{"compound": "FeTaScGe2", "space_group": "C2/m", "system": "lattice fixed to that of ScZrFeGe2", "method": "PBEsol", "incompressibility [GPa]": 116}